DFT results

When CsRbK₂Nb₄O₁₂ in I4/mmm, No. 139 is calculated with DFT (r2SCAN) (remark: doubtful: the cell and its end members may not have kept one structure), the mixing energy relative to RbKNb₂O₆ and CsKNb₂O₆ in the P4/mmm structure is 0.974 meV/atom.